Computed values

[optB88-vdW//r²SCAN+rVV10] bare W(110) surface, reaction Mo(MeCp)(CO)2(NO) → O* + C8H7MoNO2* (Mo(MeCp)(CO)2(NO) = dicarbonyl(methylcyclopentadienyl)(nitrosyl)molybdenum) at a full inhibitor layer of aniline (bound by aniline → C6H6N* + ½ H2; 2.7 per nm²), less one molecule per cell,, supercell area of 1.48 nm² (remark: not checked against measurements): reaction energy before product desorption, relative to the separated reactants = -6.68 eV
[HSE06-D3(BJ)//r²SCAN+rVV10] amorphous SiO₂ with 4.1 OH/nm², reaction O-[C5H10F3Si]* + Ru(EtCp)2 → O-Ru(EtCp)* + [C5H10F3Si]EtCp (Ru(EtCp)2 = bis(ethylcyclopentadienyl)ruthenium) at a full inhibitor layer of (dimethylamino)dimethyl(3,3,3-trifluoropropyl)silane (bound by SiMe2(C2H4CF3)(NMe2) + H* → SiC5H10F3* + C2H7N; 2.1 per nm²), supercell area of 1.45 nm² (remark: not checked against measurements; one patch of a glass that a learned potential made; the slab has a lower form): reaction energy before product desorption, relative to the separated reactants = 2.78 eV, E(separated products) − E(separated reactants) = 3.77 eV
[RPBE//r²SCAN+rVV10] bare Mo(110) surface, reaction C3H9Si* → CH3* + C2H6Si* at a full inhibitor layer of chlorotrimethylsilane (bound by SiMe3Cl → SiC3H9* + Cl*; 2.0 per nm²), supercell area of 1.54 nm² (remark: r2SCAN+rVV10 missed its lab check on layers' densities and losses; the products may lie far above their lowest places): E_rxn, adsorbed final state = 0.12 eV
[rev-vdW-DF2//r²SCAN+rVV10] bare TiN(100), reaction InMe3 → InMe2* + Me* (InMe3 = trimethylindium) at a full inhibitor layer of aniline (bound by aniline → C6H6N* + ½ H2; 4.5 per nm²), 1.78 nm² cell (remark: not checked against measurements): reaction energy before product desorption, relative to the separated reactants = 1.95 eV
[optB88-vdW//r²SCAN+rVV10] Si(110), with one H on each top Si atom, reaction Si-H* + MoOCl4 → Si-Cl* + MoHOCl3, 1.25 nm² cell (remark: not checked against measurements): E(separated products) − E(separated reactants) = -0.18 eV
[r²SCAN+rVV10] (0001) surface of wurtzite CoO bearing 5.7 bridging OH groups per square nanometre, representing cobalt native oxide, reaction O-H* + Ru(tmm)(CO)3 → O-Ru(CO)3(tmm·H)* (Ru(tmm)(CO)3 = tricarbonyl(trimethylenemethane)ruthenium) at a full inhibitor layer of aniline (bound by aniline + OH* → C6H6N* + H2O; 3.6 per nm²), less one molecule per cell,, supercell area of 1.40 nm² (remark: not checked against measurements; other bonds change too): reaction energy before product desorption, relative to the separated reactants = -0.09 eV
[optB88-vdW//r²SCAN+rVV10] hydroxylated monoclinic ZrO₂(-111) with 4.5 bridging OH nm⁻², reaction Ru(acac)2(CO)2 → Ru(acac)2(CO)* + CO (Ru(acac)2(CO)2 = bis(acetylacetonato)dicarbonylruthenium), supercell area of 1.33 nm² (remark: not checked against measurements): reaction energy before product desorption, relative to the separated reactants = -0.81 eV, E(separated products) − E(separated reactants) = -0.20 eV, annealed-surface reaction energy, separated reactants to separated products = -0.47 eV, reaction energy for desorption of the gaseous product = 0.61 eV
[optB88-vdW//r²SCAN+rVV10] amorphous HfO₂ with 6.7 × 10¹⁴ F atoms/cm², reaction MoO2Cl2 → MoO2Cl* + Cl* (with one of the surface's O pulled off it and onto the Mo in the product's settled form), supercell area of 1.19 nm² (remark: not checked against measurements; one patch of a glass that a learned potential made; the slab has a lower form): ΔE, separated reactants → adsorbed products, annealed surface = -1.80 eV
[optB88-vdW//r²SCAN+rVV10] bare Cu(110) surface, reaction HfCl4 → HfCl3* + Cl* at a full inhibitor layer of butanethiol (bound by BuSH → C4H9S* + ½ H2; 5.6 per nm²), less one molecule per cell,, supercell area of 1.08 nm² (remark: not checked against measurements; the inhibitors move aside, over an unknown barrier): reaction energy before product desorption, relative to the separated reactants = -1.03 eV
[r²SCAN+rVV10] bare Ta(110), reaction Ru(EtCp)2 → Ru(EtCp)* + EtCp* (Ru(EtCp)2 = bis(ethylcyclopentadienyl)ruthenium), 1.23 nm² cell (remark: not checked against measurements): reaction energy before product desorption, relative to the separated reactants = -5.47 eV
[optB88-vdW//r²SCAN+rVV10] bare Ru(0001) surface, reaction RuO4 → RuO3* + O* at a full inhibitor layer of 1-octanethiol (bound by OctSH → C8H17S* + ½ H2; 5.7 per nm²), supercell area of 1.57 nm² (remark: not checked against measurements; other bonds change too; the inhibitors move aside, over an unknown barrier): reaction energy before product desorption, relative to the separated reactants = -2.87 eV
[HSE06-D3(BJ)//r²SCAN+rVV10] amorphous Al₂O₃ with 7.2 OH/nm², reaction O-H* + MoCl5 → O-MoCl4* + HCl at a full inhibitor layer of octylphosphonic acid (bound by OctPO3H2 → OctPO3H2*; 4.5 per nm²), less one molecule per cell,, supercell area of 1.11 nm² (remark: not checked against measurements; a product has no bond to the surface, and might desorb; a surface atom is drawn up, over an unknown barrier; one patch of a glass that a learned potential made; the reference layer relaxed to a lower form; the slab has a lower form): E(separated products) − E(separated reactants) = -0.92 eV